Mg2Rh3P (Cmmm) (no spin) was studied in r²SCAN, where its density ρ equals 7.78 g/cm³, its cohesive energy per atom equals 4.47 eV atom⁻¹ and its DOS(E_F) equals 0.394 per eV per atom.
Measurements on PdGeS3 (monoclinic) find a density of 4.298 g/cm³ (X-ray density). PdGeS3 (C2/m) was studied in r2SCAN+rVV10, where its density ρ equals 4.27 g/cm³, its energy relative to competing phases equals -2 meV atom⁻¹ and its cohesive energy per atom equals 3.96 eV atom⁻¹.
Experimentally, Ni31Si12 (P321) has a density of 7.56 g/cm³ (hexagonal, calculated from X-ray lattice constants). γ-Ni31Si12 was studied in GGA-PBEsol, where its density ρ equals 7.85 g/cm³, its energy relative to competing phases equals 10 meV atom⁻¹ and its DOS(E_F) equals 0.60 per eV per atom.
In5SnSb3Te (C2221) was studied in r2SCAN+rVV10, where its density ρ equals 5.59 g/cm³, its energy relative to competing phases equals 11 meV atom⁻¹ and its cohesive energy per atom equals 2.94 eV atom⁻¹.
Within r2SCAN+rVV10, K2SnP2 (Ibam) is found to have a density ρ of 2.79 g/cm³, an energy relative to competing phases of 37 meV atom⁻¹ and a cohesive energy per atom of 2.96 eV atom⁻¹.
Y2Zn2Ga3 (Cmcm) was studied in r²SCAN, where its density ρ equals 6.35 g/cm³, its energy relative to competing phases equals 7 meV atom⁻¹, its cohesive energy per atom equals 3.46 eV atom⁻¹ and its DOS(E_F) equals 0.27 per eV per atom.
L12 ScPt3 (Pm-3m) was studied in r2SCAN+rVV10, where its density ρ equals 16.82 g/cm³, its cohesive energy per atom equals 6.76 eV atom⁻¹ and its DOS(E_F) equals 0.716 per eV per atom.
Zn4Se3S (R3m) was studied in r²SCAN, where its density ρ equals 5.02 g/cm³, its energy relative to competing phases equals 9 meV atom⁻¹ and its cohesive energy per atom equals 2.93 eV atom⁻¹.
Within r2SCAN+rVV10, Zn4MnTe4S (I-4) is found to have a density ρ of 5.35 g/cm³, an energy relative to competing phases of 58 meV atom⁻¹ and a cohesive energy per atom of 2.92 eV atom⁻¹.
Co16Si15Bi (Fm-3m) was studied in r²SCAN, where its density ρ equals 7.37 g/cm³, its energy relative to competing phases equals 281 meV atom⁻¹, its cohesive energy per atom equals 4.79 eV atom⁻¹ and its DOS(E_F) equals 0.46 per eV per atom.
Pb4Hf3TeO13 (R3m) was studied in r²SCAN, where its density ρ equals 9.22 g/cm³, its energy relative to competing phases equals -11 meV atom⁻¹ and its cohesive energy per atom equals 5.68 eV atom⁻¹.
CaTi2SnO6 (Amm2) was studied in GGA-PBEsol, where its density ρ equals 4.63 g/cm³ and its energy relative to competing phases equals 25 meV atom⁻¹.
lithium magnesium germanate (Pmn2_1) (no spin) was studied in r2SCAN+U, where its density ρ equals 3.38 g/cm³.
Within r²SCAN, Ti6O (P-31m) is found to have a density ρ of 4.72 g/cm³, an energy relative to competing phases of 12 meV atom⁻¹, a cohesive energy per atom of 5.30 eV atom⁻¹ and a DOS(E_F) of 0.62 per eV per atom.
Li2SrSnTe4 (I-42m) was studied in r2SCAN+rVV10, where its density ρ equals 4.79 g/cm³, its energy relative to competing phases equals 21 meV atom⁻¹ and its cohesive energy per atom equals 3.34 eV atom⁻¹.
Within r2SCAN+rVV10, CuGa5O8 (F-43m) is found to have a density ρ of 6.27 g/cm³, an energy relative to competing phases of 78 meV atom⁻¹, a cohesive energy per atom of 4.91 eV atom⁻¹ and a DOS(E_F) of 0.20 per eV per atom.